Calculated properties

RuCp adsorbed on Ru(0001)
functional: rev-vdW-DF2
shortest bond from adsorbate Ru to surface Ru: 2.44 Å
longest Ru-C bond length within the adsorbate: 2.28 Å
C-C bond length within the adsorbate: 1.43 Å